Q: What does r2SCAN meta-GGA give for the (001) facet of VB4 (space group No. 71)?
A: The surface energy is 2.74 J/m2.

Task: estimate the r2SCAN+rVV10 result for the (100) facet of SnO (space group No. 198).
Answer: surface energy 0.62 J/m2

Q: What does r2SCAN+rVV10 give for the (10-11) facet of Dy9H11S8 (space group No. 166) (alt. termination) (remark: may be polar)?
A: The surface energy is 1.49 J/m2.

Task: estimate the r2SCAN+rVV10 result for the (10-1) surface of Cs2CdSnTe4 (space group C2/c).
Answer: surface energy 0.22 J/m2

Q: What does r2SCAN+U give for the (02-27) surface of Ba2NiTeO6 (space group R-3m) (remark: may be polar)?
A: The surface energy is 1.02 J/m2.

Q: What does r2SCAN meta-GGA give for the (10-17) facet of Al4Ga (space group No. 166)?
A: The surface energy is 0.81 J/m2.

Q: What does r2SCAN meta-GGA give for the (010) facet of RhAuAg2S4 (space group No. 55) (remark: may be polar)?
A: The surface energy is 0.68 J/m2.

Task: estimate the r2SCAN meta-GGA result for the (0001) facet of Sn2Mg6Sb (space group No. 164).
Answer: surface energy 0.53 J/m2

Task: estimate the r2SCAN meta-GGA result for the (100) facet of double perovskite MoTiSr2O6 (space group No. 225).
Answer: surface energy 1.28 J/m2

Q: What does r2SCAN+rVV10 give for the (01-13) surface of KPrSnTeSe2 (space group P3m1)?
A: The surface energy is 0.43 J/m2.

Q: What does r2SCAN meta-GGA give for the (110) facet of AlGaHgGeAs4 (space group No. 113)?
A: The surface energy is 0.63 J/m2.

Q: What does DFT (PBEsol) give for the (10-11) surface of Ca6Ta7N14 (space group R-3)?
A: The surface energy is 1.33 J/m2.